Calculated properties

formula  space group  theory  theoretical band gap including spin-orbit coupling [eV]
Hf6NS  R-3, #148  DFT-r2SCAN  0.00
Li4Pt3Si  R32  DFT-r2SCAN  0.00
ordered LaPdSb0.5P0.5  P-6m2, #187  DFT-HSE06  0.00
TiTa3Nb2  Cmmm, #65  DFT-r2SCAN  0.00
In2TaNb2S6  R32, #155  r2SCAN+rVV10  0.00
PdAu2O4  P4/ncc, #130  DFT-HSE06  0.00
Y6Bi3Sb2Te  C2/m  r2SCAN+rVV10  0.00
La2Ir3PdGe4  P-4m2, #115  DFT-r2SCAN  0.00